Calculated properties

Formula & Symmetry & Case & Method & Remark & Defect formation enthalpy ΔHf [eV] \\
\hline
Pd2SnSe3 & P-3 & neutral palladium vacancy (next to 4 Se and 2 Sn), 36-atom supercell, elemental reference states & LDA & doubtful: it includes the strain energy of another functional's geometry & 1.23 \\